Calculated properties

compound	symmetry	system	functional	remark	result
Si	-	vacancy–Li defect pair (V_Si–Li_i), charge +1, spin 1, about C3v symmetry, nucleus: Li with 3 Si at 2.48 to 2.49 Å, part of the defect, 2.48 Å from the atom with the most spin	HSE06	-	a_iso(⁷Li) 26.6 MHz; anisotropic ⁷Li hyperfine constant b (A∥ = a + 2b) -2.78 MHz; nuclear quadrupole coupling constant of lithium-7 -0.11 MHz; Voronoi spin population of the atom 0.315 electrons; s-projected spin magnetization within the atom's PAW sphere 0.006 electrons; Np↑ − Np↓ in the atom's PAW sphere 0.027 electrons
m-HfO2	-	Hf-site Ag (Ag_Hf), charge -2, spin 1/2, about C1 symmetry, nucleus: O with 2 Hf at 1.99 to 2.06 Å and 1 Ag at 2.06 Å, 2.06 Å from the atom with the most spin	PBEsol on HSE06 geometries	-	¹⁷O isotropic hyperfine coupling constant -52.0 MHz; electron–nuclear dipolar coupling constant T for ¹⁷O (A∥ = A_iso + 2T) -22.8 MHz; oxygen-17 quadrupole coupling constant (QCC) -3.15 MHz; Voronoi spin population of the atom 0.144 electrons
Ni2Si	Pnma, No. 62	Co2Si-type, b < a < c, uniaxial tension along [001], all other stress components relaxed	r2SCAN	-	bond distance r_Ni–Si (bond with the largest elongation, ε_tensile = 0%) 2.388 Å; bond distance r_Ni–Si (bond with the largest elongation, ε_tensile = 1%) 2.413 Å; bond distance r_Ni–Si (bond with the largest elongation, ε_tensile = 2.5%) 2.455 Å; bond distance r_Ni–Si (bond with the largest elongation, ε_tensile = 5%) 2.528 Å; bond distance r_Ni–Si (bond with the largest elongation, ε_tensile = 7.5%) 2.609 Å; bond distance r_Ni–Si (bond with the largest elongation, ε_tensile = 10%) 2.723 Å
A-type La2O3	-	O-site C (C_O), net spin moment: 1 μB for charge +5, 0 μB for charge +4, metastable defect configuration for charge +4	HSE06	one charge is never the lowest (negative U); an unsure charge correction; the host also self-traps holes; such barriers missed their lab check, and real ones can be far lower	Eb,p (classical, CC diagram, q = +4 before capture) 0.11 eV; Eb (Marcus), hole capture, q = +4 0.14 eV
dehydrated a-SiO2 surface carrying free OH groups (1.4 per nm²) alongside strained, exposed Si atoms	-	Hf atom (bonded to 2 H and 12 C) of intact adsorbed HfCp2Me2, areal coverage of 0.69 per square nanometer	PBEsol ΔSCF on r2SCAN+rVV10 geometries	not checked against measurements; one small patch, and a learned potential made the glass; the surface is metastable, as it has a lower form; partly dissociated, with a bond stretched by over 18%; at best metastable, as a reacted form is lower; less sure for a transition metal in a compound	core-level Hf 4f7/2 binding-energy shift (relative to Hf bonded to 12 C in gaseous HfCp2Me2) 1.80 eV
a single Fe adatom at an A step (with a square microfacet) of Rh(111)	-	-	transition-state theory on r2SCAN+rVV10 with PBEsol's prefactor	this method missed its lab check on barriers; the slab's magnetism may be an artefact; the prefactor is assumed, and may be tenfold off	per-path rate constant for interlayer exchange down the step at 25 °C 120000 s⁻¹; per-path rate constant for interlayer exchange down the step at 100 °C 3.7e+06 s⁻¹; per-path rate constant for interlayer exchange down the step at 250 °C 1.8e+08 s⁻¹; per-path rate constant for interlayer exchange down the step at 400 °C 1.6e+09 s⁻¹
antiferroelectric ZrPbO3	-	Pb-site Fe (Fe_Pb), site 4g, CN = 4 (O), d_avg = 2.50 Å	r2SCAN	-	local magnetic moment on the Fe atom in charge state +3, within its PAW sphere 2.90 Bohr magnetons; local magnetic moment on the Fe atom in charge state +2, within its PAW sphere 3.06 Bohr magnetons; local magnetic moment on the Fe atom in charge state +1, within its PAW sphere 2.72 Bohr magnetons; local magnetic moment on the Fe atom in charge state 0, within its PAW sphere 3.57 Bohr magnetons; local magnetic moment on the Fe atom in charge state -1, within its PAW sphere 3.00 Bohr magnetons; local magnetic moment on the Fe atom in charge state -2, within its PAW sphere 2.33 Bohr magnetons
the reaction Ru(PhEt)* → Ru* + PhEt* on Ru(10-11)	-	PhEt: ethylbenzene	harmonic transition-state theory on RPBE//rev-vdW-DF2	DFT didn't follow the whole path	log10 of the forward rate coefficient in s⁻¹ at 200 °C -0.4; log10 of the forward rate coefficient in s⁻¹ at 300 °C 1.9; log10 of the forward rate coefficient in s⁻¹ at 400 °C 3.5; log10 of the reverse rate constant in s⁻¹ at 300 °C, per site at unit coverages 4.5
monolayer of WSe2	-	one impact of a neutral 50 eV Ar atom, incident along the normal, on a line that passes 1.12 Å from Se at the top and 1.16 Å from W 1.7 Å below the top, slab at 0 K, at the moment of the greatest force on the projectile	r2SCAN molecular dynamics	one trajectory, not a mean	F_projectile 46.8 eV/Å; internuclear distance between the projectile and the closest Se atom 1.56 Å; projectile depth below the topmost host atom (negative if above) -0.83 Å; E_kin of the projectile 27.51 eV
Pt	Fm-3m, No. 225	Si on Pt's site at the 1/2⟨110⟩ 60° dislocation, b = 1/2⟨110⟩, ξ ∥ ⟨110⟩, (111) glide plane, defect repeated periodically every 8.3 Å along the line	r2SCAN on PBEsol geometries	this method missed its lab check in other metals	segregation energy to the dislocation, sign chosen so that positive means attraction 1.07 eV
CaF2	Fm-3m, No. 225	Ca-site Ga (Ga_Ca)	DD-RSH-CAM	-	nearest-neighbor Ga-F distance (charge state -3) 2.44 Å; off-center displacement of Ga (charge state -3) 0.80 Å
GaSb	-	Be–Te defect pair (Be_Ga–Te_Sb), lowest-energy configuration for each charge state	DD-r2SCAN	not checked against measurements	relaxation volume in charge state 0 -11.3 Å^3; formation energy sensitivity to equibiaxial tensile strain in the (001) plane for the defect with charge 0, ∂E_form/∂ε 45 meV/%; strain derivative of the defect formation energy under uniaxial tension along [110], charge state 0 22 meV/%
Ga(CH3)3···PH3 precursor complex on the gas-phase protolysis pathway to Ga(CH3)2(PH2) + CH4	-	singlet state	r2SCAN-D4//ωB97X-D3(BJ)	not checked against measurements	ΔH(298 K) relative to separated reactants -35.2 kJ/mol
Si(NHSiH3)2(NH2)-NH2 + 2 HF reaction in water (Si–N cleavage, silicon nitride cluster model)	-	reactants plus 3 explicit H2O, preformed etchant complex conc. 1 M, associative mechanism	r2SCAN-D4/SMD//B3LYP-D4	this method missed its lab check; ωB97M-V's Si-N barriers are far below those from measured etch rates	Gibbs free energy barrier at 25 °C (largest rise from the reactants or any preceding minimum) 38.0 kJ/mol; log10 of the per-bond transition state theory rate in s⁻¹ at 25 °C with 1 M preformed etchant complex 6.1
zircon (ZrSiO4)	-	La–vacancy defect pair (La_Zr–V_O), charge +1, atom: O with 2 Si at 1.65 to 1.75 Å and 1 Zr at 2.33 Å, 4.2 Å from the defect	PBEsol ΔSCF on r2SCAN geometries	such values missed their lab check	O 1s XPS chemical shift relative to the defect-free host 1.51 eV
Si vacancy close to the Si(001)/SiO2 interface in model no. 3	-	0.5 Å on the Si side of interface 1, site bonded to 4 Si atoms	HSE06	one site in one model; one charge is only metastable; includes a wider rearrangement of the stack; its rebonding leaves an atom further out short of a bond; this method missed its lab check	(0/-2) charge transition level above the Si VBM 1.83 eV; Ec − E(0/-2), Si -0.70 eV; defect level (0/-2) above EV of a-SiO2 5.25 eV; (0/-2) charge transition level below the CBM of amorphous SiO2 2.22 eV; (-1/-2) charge transition level above the Si VBM 1.75 eV; Ec − E(-1/-2), Si -0.62 eV
HF-dosed m-WO3(001), initially clean, at an uptake of 3.7 HF nm⁻²	-	reaction HF(g) → HF(surface, split or whole), 1.08 nm^2 surface supercell	rev-vdW-DF2//r2SCAN+rVV10	not checked against measurements	coverage-averaged reaction energy, 0 → this coverage -0.85 eV; mean reaction energy between 2.8 nm⁻² and this coverage -0.88 eV
short-circuited capacitor of wurtzite Al0.67Sc0.33N (0001) between a Pt(111) bottom electrode and a Pd(111) top electrode	-	8 cation planes thick, ordered alloy with zigzag chains of the rarer cation, fcc Pt and fcc Pd strained to fit the film, abrupt single-domain model, at the top electrode	PBEsol on r2SCAN+rVV10 geometries	the same calculation in r2SCAN+rVV10 missed its lab check; includes any change in the interface's bonding	change in electron barrier height on polarisation reversal (pointing away from the electrode minus towards it) 0.22 eV
ZrC	Fm-3m, No. 225	Sc diffusion by exchange with a vacancy, substituting for Zr, as a complex with a vacant Zr site	r2SCAN	-	Q_Bader(Sc), lowest-energy state 1.69 e; magnetic moment of the scandium atom in the minimum-energy configuration 0 Bohr magnetons; defect relaxation volume in the ground state 2.4 Å^3; shortest Sc–C interatomic distance in the most stable configuration 2.28 Å
polar o-ZrO2 co-doped with cation-site Y (6.25%) and anion-site Cl (3.12%)	-	zero stress, single Zr30Y2O62Cl2 SQS, homogeneous polarization switching via the tetragonal phase	r2SCAN	the same calculation in r2SCAN+rVV10 missed its lab check; real films switch at far lower fields	ideal coercive field from the steepest point of the switching energy profile, forward 11.2 MV/cm; intrinsic coercive field for backward switching, from the steepest slope of the energy path 8.8 MV/cm
amorphous In-Zn-O with In:Zn = 5:1	-	In atom (bonded to 5 O and 1 H; to 6 O without the defect; 2.00 Å from the defect) at an O vacancy with one H 2.8 Å away (charge -1; as H on metal; the missing O was bonded to 2 In and 1 Zn; the metals nearest to the vacant site are In at 1.8 Å, Zn at 1.9 Å, In at 2.5 Å, Zn at 2.7 Å and In at 3.6 Å)	r2SCAN	such values missed their lab check, which had only other elements; a learned potential made the glass; it may ionize in a larger cell; metals trap two of the electrons, and in HSE06 such forms are almost never as stable as charge +1; the sign means little, as η is near 1	C_Q(¹¹⁵In) -96 MHz; quadrupolar asymmetry 0.97
Si0.5Ge0.5(100) with Si–OH and Ge–H on every dimer, alternating sides along the dimer row	-	Ru atom (in O3Ru; bonded to 3 O, and to Ge of the surface) of reacted RuO4 (split into O2Ru (on Ge and Si), O (on Si) and O (on Ge and Si)), areal coverage of 0.82 per square nanometer	r2SCAN on r2SCAN+rVV10 geometries	one random arrangement of the alloy; other products may be lower	ground-state Bader charge of Ru 1.03 e
gaseous IrCp(SMe2)	-	name: (cyclopentadienyl)(dimethyl sulfide)iridium	G0W0@ωB97X-D3(BJ)//ωB97X-D3(BJ)	not checked against measurements; a ground state's spin is unsure	binding energy of occupied level 13 counted down from the HOMO, degenerate levels counted once 14.0 eV; binding energy of occupied level 14 counted down from the HOMO, degenerate levels counted once 14.4 eV; binding energy of occupied level 15 counted down from the HOMO, degenerate levels counted once 14.8 eV; binding energy of occupied level 16 counted down from the HOMO, degenerate levels counted once 15.4 eV; binding energy of occupied level 17 counted down from the HOMO, degenerate levels counted once 17.4 eV; binding energy of occupied level 18 counted down from the HOMO, degenerate levels counted once 17.7 eV
Mo-site Pd in free-standing 2H-MoSe2 single layer	-	-	rev-vdW-DF2	such values missed their lab check	E(0/+) - E_VBM 0.11 eV; E_CBM - E(−/0) 0.43 eV